Computed values

formula, symmetry, functional, reflection dip wavelength λ_dip [nm], reflectance at the dip [%]
Mg2Pd4InSb, R-3m, r²SCAN, 520, 29
Sr2Pd2GaAl, Ibam, r²SCAN, 400, 45
PaIr3, Pm-3m, r²SCAN, 410, 44
BaPt2Ga, Pmmn, r²SCAN, 390, 40
Ni3Sn4, C2/m, r²SCAN, 460, 50
LaAuGaAl2, Imm2, r²SCAN, 460, 53
Ti3Rh4Au, R-3m, r²SCAN, 640, 49
Hf3Si, I4/mmm, r²SCAN, 510, 48
Ca2Mg2Zn, R-3m, r²SCAN, 500, 66
VFe6Co, P4/mmm, r²SCAN, 400, 54
ZrNi2, Fd-3m, r²SCAN, 470, 51
MnFeIrGa, F-43m, r²SCAN, 510, 48